First-principles data

1. boundary diffusion of Mn in hcp Ru along the (11-22)[1-100] symmetric tilt boundary: PBEsol (remark: the same calculation in r2SCAN missed its lab check) Mn_Ru–V_Ru pair migration barrier along [1-100] 1.83 eV, Mn_Ru–V_Ru pair migration barrier along [11-2-3] 1.14 eV, manganese interstitial or interstitialcy migration barrier in the [1-100] direction 2.61 eV, manganese interstitial or interstitialcy migration barrier in the [11-2-3] direction 2.41 eV